Simulation summary

compound & symmetry & functional & computed smallest direct gap [eV] \\
\hline
orthorhombic GeTi$_3$O$_8$ & Cmmm & r²SCAN0 & 4.246 \\